compound & system & functional & remark & log10 of the zero-point-energy-corrected forward reaction frequency in Hz (s⁻¹) at 125 °C & log10 of the zero-point-energy-corrected forward reaction frequency in Hz (s⁻¹) at 400 °C & log10 of the ZPE-corrected reverse rate constant in s⁻¹ at 125 °C & log10 of the ZPE-corrected reverse rate constant in s⁻¹ at 400 °C \\
\hline
SiO2 on Si0.75Ge0.25(001) strained to Si & Si dangling bond (backed by two Si and one Ge, a model of the Pb1 centre) near the interface, 1.0 Å into the Si0.75Ge0.25 from interface 1, total charge 0, reaction: Si-H + HCl → Si-Cl + H2 & r2SCAN + transition-state theory with a kT/h prefactor & one path at one site in one model; not checked against measurements & -0.8 & 5.0 & 1.6 & 6.5 \\